First-principles data

Compound	Space group	Functional	Remark	Result
orthorhombic Zn2BaO3	Immm	PBEsol+D3	-	V/N 13.0 Å³/atom
monoclinic Bi2Ba2O2Te2S	C2/m	DFT-PBEsol	doubtful	hole effective mass m_h* harmonically averaged over directions 0.408 mₑ
rhombohedral RbGdO2	R-3m	SevenNet-0 (machine-learned potential)	-	E_f -2.44 eV per atom
hexagonal RuInAs	P-62m	DFT-HSE06	doubtful: it includes the strain energy of another functional's geometry	E_f 0.07 eV per atom